Simulation summary

At the DFT (r2SCAN) level, Ga7Mo2Zn (R-3m) shows a density of 6.18 g/cm³, an energy above competing phases of 116 meV/atom, a cohesive energy of 3.31 eV/atom and a states at Fermi level of 0.63 per eV per atom.

At the DFT (r2SCAN) level, C7MoSc5Tc (Amm2) shows a density of 4.78 g/cm³, an energy above competing phases of 178 meV/atom, a cohesive energy of 6.50 eV/atom and a states at Fermi level of 0.24 per eV per atom.

According to DFT (r2SCAN), Mg3CrV2F12 (P-1) has a density of 3.60 g/cm³, an energy above competing phases of 22 meV/atom and a cohesive energy of 4.95 eV/atom.

At the r2SCAN+rVV10 level, Na2S3 (C2) shows a density of 2.18 g/cm³, an energy above competing phases of 16 meV/atom and a cohesive energy of 3.12 eV/atom.

At the DFT (r2SCAN) level, CLaRh (P4_2/mmc) shows a density of 7.41 g/cm³, an energy above competing phases of 126 meV/atom, a cohesive energy of 6.11 eV/atom and a states at Fermi level of 0.41 per eV per atom.

At the r2SCAN+rVV10 level, BiKSeTe (R3m) shows a density of 5.71 g/cm³, an energy above competing phases of 5 meV/atom and a cohesive energy of 2.98 eV/atom.

According to DFT (r2SCAN), B20 GeRh (P2_13) has a density of 9.87 g/cm³, an energy above competing phases of 66 meV/atom, a cohesive energy of 5.15 eV/atom and a states at Fermi level of 0.15 per eV per atom. Experimentally, GeRh (Pnma) has a density of 9.7 g/cm³ (experimental, not X-ray).

At the DFT (r2SCAN) level, GaGd3O6 (Cmc2_1) shows a density of 7.64 g/cm³, an energy above competing phases of -9 meV/atom and a cohesive energy of 6.54 eV/atom.

At the DFT (r2SCAN) level, MgAgSb (I-4c2) shows a density of 6.27 g/cm³, an energy above competing phases of 23 meV/atom and a cohesive energy of 2.64 eV/atom.

According to DFT (r2SCAN), C2NTaW2 (Amm2) has a density of 15.39 g/cm³, an energy above competing phases of 37 meV/atom, a cohesive energy of 7.85 eV/atom and a states at Fermi level of 0.11 per eV per atom.

According to r2SCAN+rVV10, SnTe2 (P-3m1) has a density of 6.42 g/cm³, an energy above competing phases of 50 meV/atom, a cohesive energy of 2.97 eV/atom and a states at Fermi level of 0.32 per eV per atom.

At the DFT (r2SCAN) level, Rb2Ba2Mg7Ga4F24 (Fd-3m) shows a density of 4.26 g/cm³, an energy above competing phases of 122 meV/atom and a cohesive energy of 4.59 eV/atom.